* bare Ru(0001), H2 adsorbed on a full inhibitor layer of (diethylamino)trimethylsilane (bound by SiMe3(NEt2) → SiC7H18N* + ½ H2; 1.9 per nm²), 1.57 nm² cell: r2SCAN+rVV10 (remark: includes a rearrangement of the surface; the adsorbed molecule has a nearly broken bond) adsorption-induced change in cell dipole moment, positive with the positive end outward -0.22 e Å, work function change upon adsorption 0.26 eV, ΔE_ZPE of adsorption 0.11 eV, adsorption entropy ΔS_ads at 250 °C and 1 bar, harmonic approximation -112 J/(mol K)
* NH-terminated TiN(111) (a full NH monolayer on the sites of the next N layer), reaction N-H* + MoOCl4 → N-MoCl4(OH)*, 0.93 nm² slab cell, gas phase at 10 Pa: transition-state theory on optB88-vdW//r2SCAN+rVV10 (remark: r2SCAN+rVV10 missed its lab check on sticking probabilities; crowded by its periodic images; the adsorbed molecule is an ion; the product can fall back, so it assumes a further step that takes 1 s) log10 of the net turnover frequency in s⁻¹ at 150 °C, neglecting competing reactions -17.6, log10 of the net turnover frequency in s⁻¹ at 250 °C, neglecting competing reactions -14.3, log10 of the net turnover frequency in s⁻¹ at 350 °C, neglecting competing reactions -12.1, log10 of the net turnover frequency in s⁻¹ at 450 °C, neglecting competing reactions -10.5
* a-SiO2 (4.1 OH/nm²), reaction [C6H5O]* + Ru(EtCp)2 → EtCp* + [C6H5O]Ru(EtCp) (Ru(EtCp)2 = bis(ethylcyclopentadienyl)ruthenium) at a full inhibitor layer of phenol (bound by phenol + OH* → C6H5O* + H2O; 4.1 per nm²), less one molecule per cell,, 1.45 nm² slab cell, gas phase at 10 Pa: transition-state theory on ωB97M-V//r2SCAN+rVV10 (remark: not checked against measurements; from a constrained structure, not a true saddle; one patch of a glass that a learned potential made; the final products' energy is unknown; the slab has a lower form; with estimated vibrations) log10 of the net turnover frequency in s⁻¹ at 150 °C, neglecting competing reactions -48.0, log10 of the net turnover frequency in s⁻¹ at 250 °C, neglecting competing reactions -39.4, log10 of the net turnover frequency in s⁻¹ at 350 °C, neglecting competing reactions -33.6
* bare tungsten(110), reaction [C4H9S]* + Hf(NMe2)4 → NMe2* + [C4H9S]Hf(NMe2)3 (Hf(NMe2)4 = tetrakis(dimethylamido)hafnium) at a full inhibitor layer of butanethiol (bound by BuSH → C4H9S* + ½ H2; 6.1 per nm²), less one molecule per cell,, 1.48 nm² slab cell, gas phase at 10 Pa: transition-state theory on optB88-vdW//r2SCAN+rVV10 (remark: not checked against measurements; from a constrained structure, not a true saddle; the reference layer relaxed to a lower form; with estimated vibrations) decadic logarithm of the rate coefficient in s⁻¹ for reaction out of the adsorbed state at 250 °C -46.4
* a-HfO2 (6.7 OH/nm²), reaction [C6H6N]* + HfCpCl3 → Cl* + [C6H6N]Hf(C5H5)Cl2 (HfCpCl3 = trichloro(cyclopentadienyl)hafnium) at a full inhibitor layer of aniline (bound by aniline + OH* → C6H6N* + H2O; 4.2 per nm²), 1.19 nm² slab cell, gas phase at 10 Pa: transition-state theory on ωB97M-V//r2SCAN+rVV10 (remark: not checked against measurements; one patch of a glass that a learned potential made; with estimated vibrations) log10 of the net turnover frequency in s⁻¹ at 150 °C, neglecting competing reactions -9.0, log10 of the net turnover frequency in s⁻¹ at 250 °C, neglecting competing reactions -7.8, log10 of the net turnover frequency in s⁻¹ at 350 °C, neglecting competing reactions -7.0
* bare copper(111), reaction [C4H9S]* + AlH3(NMe3) → [C4H9S]AlH3* + NMe3 (AlH3(NMe3) = trihydrido(trimethylamine)aluminium) at a full inhibitor layer of butanethiol (bound by BuSH → C4H9S* + ½ H2; 6.1 per nm²), simulation cell cross-section 1.48 nm²: r2SCAN+rVV10 partial charge of the reacting S atom at the transition state from Bader analysis -0.56 e, partial charge of the reacting Al atom at the transition state from Bader analysis 2.29 e, partial charge of the reacting N atom at the transition state from Bader analysis -1.07 e